HfV3Al2C2 in P3m1, neutral vanadium vacancy (Vac_V) (site 3 of 3), vs. pure elements, 32 atoms/cell by HSE06 (remark: doubtful: it includes the strain energy of another functional's geometry) -> defect formation energy 3.89 eV
Nb3MoRu in Cmcm, (110) surface, 8.7 Å film by PBEsol -> surface energy 2.94 J/m²
Ta4Pt5 in I4/mmm by r²SCAN -> lattice constant a 8.722 Å, lattice constant c 3.858 Å, density 19.23 g/cm³, mean distance to the nearest neighbour 2.785 Å, mean distance from Ta to its 12 nearest neighbours 2.863 Å
PbSnSSe in P2/m, neutral Se vacancy (V_Se), vs. pure elements, 32 atoms/cell by r²SCAN -> defect formation energy 1.65 eV
MgHg2Zn2Se5 in I-4m2, Ca substituting for Mg (Ca_Mg), 1 out of 5 by HSE06 -> substitution energy -0.81 eV
lanthanum monoantimonide (LaSb) in P4/mmm, (110)-oriented surface, 11.7 Å slab by HSE06 (remark: doubtful) -> work function 3.50 eV
HRhS2, two-dimensional crystal by LAK -> electron affinity 4.74 eV
Rh4CuAl3 in R-3m, neutral Cu vacancy (V_Cu), 32-atom supercell by OFR2 -> density of states within about 0.4 eV of the Fermi level 0.402 states/eV per atom
Mn4Fe3Ni5 in Cm, Al substituting for Ni (site 5 of 5), 1 in 15 by r2SCAN+rVV10 (remark: not the ground state) -> density of states within about 0.4 eV of the Fermi level 0.689 states/eV per atom, spin polarisation near the Fermi level -52.69 %, net spin moment of the cell 78.92 μB, largest spin moment on one atom 3.700 μB
BaCaAsF(101) surface in P4/nmm, 8.4 Å slab by LDA (remark: doubtful: the cells may differ in a second way, such as a distortion that only some of them made, so their differences needn't come from the stated change) -> electron affinity 2.33 eV
ZrMoO5 in C2/c, Cl substituting for O (site 2 of 3), 1 in 20 by r²SCAN -> net spin moment of the cell 1 μB
CoPt4 in R-3m by PET-OMat-S (machine-learned potential) -> lowest optical phonon at the zone centre (negative if imaginary) 41.51 cm⁻¹
Ni5SnAs2(001) surface in Immm, 11.1 Å slab by r²SCAN -> surface energy 1.20 J/m²
HgIn4P4S in R3m by revTPSS -> hole mass (harmonic mean over directions) 0.140 m_e
WNi3Zn2(101) surface in P4/mmm, 5.1 Å slab by MS0 -> density of states within about 0.2 eV of the Fermi level 0.761 states/eV per atom
Hf3S3Se2Te in Cm, two-dimensional crystal, 1L by LDA (remark: doubtful) -> electron affinity 5.21 eV
SbAsO3, neutral As on the Sb site (As_Sb) in a sheet, vs. pure elements, 30 atoms/cell by r2SCAN+D3(BJ)-ATM -> defect formation energy 0.41 eV
Ag3Sn in Pm-3m by r²SCAN (remark: doubtful) -> density of states within about 0.4 eV of the Fermi level 0.272 states/eV per atom
SnSi6C2Ge5 in P1 by r2SCAN+rVV10 -> density of states within about 0.4 eV of the Fermi level 0.084 states/eV per atom
LaOBr in P4/nmm, (100) surface, 12.3 Å film by PBEsol -> surface energy 0.69 J/m²
Mg5Sc4 in I4/mmm by OFR2 -> density of states within about 0.4 eV of the Fermi level 0.971 states/eV per atom
Ba5Ga5Si in P-6m2 by BEEF-vdW (remark: doubtful) -> density of states within about 0.4 eV of the Fermi level 0.412 states/eV per atom
Cd2Hg2ZnTe5(100) surface in I-4m2, 4.5 Å slab by r2SCAN+D3(BJ)-ATM -> ionization potential 5.32 eV
Ag3Zn4Al4 in P-1 by r²SCAN -> computed band gap 0.00 eV
Hg3ZnS2Se2 in Pmm2, neutral Se vacancy (V_Se), vs. pure elements, 32 atoms/cell by PBEsol -> defect formation energy 1.52 eV
Nb12Cu3Pb in Fm-3 by HSE06 -> energy of formation 0.12 eV per atom
LaCuGa3 in I4mm, (100) surface, 4.2 Å film by LDA -> work function 4.28 eV
Sc2InN3 in P4/nmm, (100) surface, 9.6 Å film by LDA -> work function 3.94 eV
Cd6S5Te in C2 by HSE06@PBE -> computed smallest direct gap 1.645 eV
YCu4Zn2(101) surface in I4/mmm, 7.8 Å slab by r2SCAN+SOC -> work function 4.59 eV
V4Pd5 in I4/mmm, (001) surface, 3.7 Å film by HSE06 (remark: doubtful: it includes the strain energy of another functional's geometry) -> surface energy 1.70 J/m²
InGaWO6(100) surface in P-421m, 9.4 Å slab by vdW-DF-cx -> computed smallest direct gap 1.718 eV